Compound	Symmetry	Functional	Remark	Result
NaLaZr2O6	I-42m	r²SCAN	doubtful	effective mass of electrons 1.31 m_0
Ca2CrIrO6	P-1	PBE+U	-	total magnetic moment per atom 0.32 μB/atom